Simulation summary

crystal, symmetry, system, method, remark, formation energy [eV]
9R-ZnS, R3m, "neutral S vacancy (site 1 of 3), 24-atom cell, S-rich", r2SCAN, doubtful: it includes the strain energy of another functional's geometry, 4.28
GeSi3O8, Cmmm, "neutral Ge-on-Si antisite (site 1 of 2), 48-atom cell, from the pure elements", r2SCAN, -, 3.35
Ti8Si7Ge, #12, "neutral hydrogen interstitial defect (H_i), 32-atom simulation cell, with respect to the elemental phases", PBE, doubtful: it includes the strain energy of another functional's geometry, 0.67
K2PtBr4, #123, "neutral platinum-on-bromine antisite (Pt_Br), +2.4% biaxial strain in the (001) plane of the ordered structure, 28-atom supercell, referenced to the pure elements", AM05, doubtful: it includes the strain energy of another functional's geometry, 5.47
TaWSi4, C2/m, "neutral Si vacancy (next to 5 Si, 2 Ta and 3 W), 36-atom cell, from the pure elements", PET-OMAD-S (machine-learned potential), -, 2.55
InBF4, #62, "neutral fluorine monovacancy (V_F) (site 2 of 3), 24-atom simulation cell, with respect to the elemental phases", PBE, -, 5.76
fcc Rh, -, "neutral oxygen interstitial defect (O_i), 27-atom simulation cell, with respect to the elemental phases", SevenNet-l3i5 (machine-learned potential), -, 0.83
TaNb2N3, P-6m2, "neutral Ta vacancy, 24-atom cell, from the pure elements", PET-MAD-S 1.6 (machine-learned potential), -, 3.19